Task: estimate the GGA-PBEsol result for Al2TeSe4 (I4/m).
Answer: formation energy from the elements -0.60 eV atom⁻¹

Task: estimate the PET-MAD-S 1.6 (machine-learned potential) result for Ag2Pt (P-3m1).
Answer: formation energy from the elements -0.04 eV atom⁻¹

Q: What does GGA-PBEsol give for Bi2TbLi3 (P-3m1)?
A: The formation energy from the elements is -0.72 eV atom⁻¹.

Task: estimate the BEEF-vdW result for Ni3Co3Nb5Ti (Imm2) (remark: doubtful: it includes the strain energy of another functional's geometry).
Answer: formation energy from the elements -0.16 eV atom⁻¹